{"formula": "Cd(OH)Cl·4H₂O", "sg": "P1", "case": "compare: mixture", "xc": "LDA", "LDA equilibrium volume [Å³ per atom]": 9.09, "LDA-calculated formation enthalpy ΔH_f at 0 K [eV atom⁻¹]": -1.262}
{"formula": "AlRu₂Sc₆", "sg": "Immm", "xc": "r2SCAN", "net spin moment [μ_B/atom]": 0.00}
{"formula": "NiPt2Zn", "sg": "P4/mmm", "xc": "r2SCAN", "highest magnetic moment on any atom [μ_B]": 0.90, "saturation magnetic polarisation J_s [T]": 0.26, "absolute spin polarisation at the Fermi level [%]": 38, "energy of the lowest non-ferromagnetic order relative to the ferromagnetic state [meV per magnetic atom]": 6}
{"formula": "MnCdOF₂", "sg": "I2₁2₁2₁", "xc": "r2SCAN", "calculated minimum direct energy gap [eV]": 0.76}
{"formula": "NiTa₈Se", "sg": "P4/nmm", "xc": "r2SCAN+rVV10", "mean atomic volume [Å³ per atom]": 17.5}
{"formula": "Tc2OsBe3", "sg": "P63/mmc", "xc": "r2SCAN", "net spin moment [μ_B/atom]": 0.00}
{"formula": "Ir₄Os₂TaZr", "sg": "I4/mmm", "xc": "PBE", "mean atomic volume [Å³ per atom]": 15.4}
{"formula": "Ru₃ZrC", "sg": "Pm3̄m", "xc": "r2SCAN", "calculated band-gap energy [eV]": 0.00}
{"formula": "PdGeTeO₆", "sg": "P312", "case": "start: r²SCAN", "xc": "DFT (r2SCAN)", "starting DFT (r2SCAN) gap for G0W0 [eV]": 1.84}
{"formula": "Cu₂O₄Se", "sg": "C2/m", "xc": "r2SCAN+rVV10", "D_calc [g/cm^3]": 4.54, "energy above the convex hull of competing phases [meV per atom]": 80, "cohesive energy [eV atom⁻¹]": 3.94}
{"formula": "full-Heusler TiMn₂Si", "xc": "r2SCAN", "D_calc [g/cm^3]": 6.49, "energy above the convex hull of competing phases [meV per atom]": 90, "cohesive energy [eV atom⁻¹]": 4.36, "electronic density of states at the Fermi level N(E_F) [per eV per atom]": 0.64}
{"formula": "IrKS₂", "sg": "R3̄m", "xc": "DD-r2SCANH with spin-orbit coupling", "calculated band-gap energy [eV]": 2.38}
{"formula": "CdBaNa₂P₂", "sg": "Pmc2₁", "xc": "r2SCAN+rVV10", "net spin moment [μ_B/atom]": 0.00}
{"formula": "Rb2CuP", "sg": "Cmcm", "xc": "HSE06", "calculated minimum direct energy gap [eV]": 1.88}
{"formula": "NO3Cl", "sg": "P212121", "xc": "r2SCAN+D4", "E_form [eV atom⁻¹]": -0.12}
{"formula": "Th6Ni5Bi5Sb3", "sg": "R3m", "xc": "r2SCAN", "calculated band-gap energy [eV]": 0.00}
{"formula": "Ni₂TmB₂", "sg": "C2/c", "xc": "PBE", "remark": "4f moments left out", "net spin moment [μ_B/atom]": 0.00}
{"formula": "RuLiF₆", "sg": "R3̄", "xc": "r2SCAN", "net spin moment [μ_B/atom]": 0.00}
{"formula": "Zn₃YCsSe₅", "sg": "R3m", "xc": "r2SCAN", "mean atomic volume [Å³ per atom]": 26.5}
{"formula": "RhAu₂MgO₄", "sg": "P2/m", "xc": "r2SCAN", "mean atomic volume [Å³ per atom]": 12.4}
{"formula": "Rb2CaTiF6", "sg": "Fm-3m", "xc": "r2SCAN", "E_form [eV atom⁻¹]": -3.43}
{"formula": "(001)-oriented Bi₂OCl₂F₂ surface", "sg": "C2/m", "xc": "r2SCAN+rVV10", "ionisation energy [eV]": 7.46}
{"formula": "NbCsB₂O₆", "sg": "Pmn2₁", "xc": "r2SCAN+rVV10", "D_calc [g/cm^3]": 3.94, "energy above the convex hull of competing phases [meV per atom]": -12, "cohesive energy [eV atom⁻¹]": 6.47}
{"formula": "Y₂SrO₄", "sg": "Cmcm", "xc": "r2SCAN+U", "E_form [eV atom⁻¹]": -3.68}